First-principles data

formula	case	method	remark	result
reaction Ir(MeCp)(cod)* → Ir(cyclo[CCH2CH2CHCHCH2CH2CH])(MeCp)* + H* on Ir(111) precovered with 3.7 N per nm²	1.61 nm² cell, cod: 1,5-cyclooctadiene	r2SCAN+rVV10//rev-vdW-DF2	the same calculation in rev-vdW-DF2 missed its lab check on clean surfaces' barriers	activation energy (Ea) relative to the adsorbed reactant state 0.60 eV
AlH(CH3)Cl* dissociation into AlHCl* and CH3* on the Al/Ru-terminated RuAl(110) surface	-	r2SCAN+rVV10//rev-vdW-DF2	the same calculation in rev-vdW-DF2 missed its lab check; only an estimate, as no saddle converged; the slab's lower magnetic state isn't used	activation energy (Ea) relative to the adsorbed reactant state 0.20 eV; transition-state energy relative to the gas-phase reactant -3.08 eV